## SmS2 (#129)
r2SCAN+D3(BJ) results
magnetization M: 1.72 μB/atom

## CoPt2AgAl4 (Pmmm)
r2SCAN meta-GGA results
magnetization M: 0.14 μB/atom

## RuCo6 (#12)
DFT (PBEsol) results
remark: doubtful
magnetization M: 1.29 μB/atom

## UPt4B (#191), (11-20) biaxial strain, ε = +0.5%
DFT (PBEsol) results
magnetization M: 0.35 μB/atom

## Ce2AgAuSn2 (P3m1), on the lattice of Ce2AgAuGe2
r2SCAN meta-GGA results
remark: doubtful: the cell isn't fully relaxed
magnetization M: 0.34 μB/atom

## MgMnCu4Zn2 (P4/mmm)
DFT (PBEsol) results
magnetization M: 0.00 μB/atom

## 1T-VSe2, under 1.5 GPa
DFT (PBEsol) results
magnetization M: 0.21 μB/atom

## Ni2Mo3O8 (#186), under uniaxial strain of +1% in the [0001] direction
DFT (PBEsol) results
remark: doubtful: a label or description may not fit the structure that was computed
magnetization M: 0.30 μB/atom